| Crystal | Space group | System | Functional | Remark | Result |
|---|---|---|---|---|---|
| Ti2ZrMoSe6S2 | C2 | - | PET-OMat-S (machine-learned potential) | doubtful: it includes the strain energy of another functional's geometry | ΔH_mix relative to Ti₂ZrMoSe₈ (C2/m) and Ti₂ZrMoS₈ (C2/m) -0.283 meV atom⁻¹ |
| InAl2NP2 | Imm2 | - | r2SCAN meta-GGA | - | Voigt–Reuss–Hill shear modulus 54.80 GPa; Hill-averaged Young's modulus 139.7 GPa; Poisson's ratio (Voigt–Reuss–Hill average) 0.275; longitudinal wave velocity of the polycrystalline aggregate 6.905 km/s; transverse acoustic velocity vT in polycrystalline form 3.847 km/s; elastic Debye temperature θD 484.0 K |
| ReMoS₄ | No. 59 | two-dimensional crystal, 2 layers | rev-vdW-DF2 | - | cleaving energy 0.43 J m-2 |
| K2PtI2Br2 | Cmmm | - | MACE-MPA-0+D3(BJ) (machine-learned potential) | - | bulk elastic modulus 11 GPa |
| ordered Cu₂GeSe₀.₅S₀.₅Te₂ | No. 8 | - | r2SCAN meta-GGA | - | average bond length from Se to its 4 closest atoms 2.466 angstrom; average bond length from S to its 4 closest atoms 2.352 angstrom |
| Sc3Ga | Pm-3m | (311) surface, 7.8 Å film | HSE06 hybrid DFT | - | E_vac − EF 3.34 eV |
| orthorhombic CaZrO3 | Pnma | Ru substituting for Zr, 1 in 8 | GGA-PBEsol | - | net magnetic moment of the simulation cell (spin only) 2 μ_B; maximum local spin moment 1.167 μ_B |
| K₂SBr₆ | No. 225 | - | HSE06 hybrid DFT | - | electron effective mass 0.36 m₀ |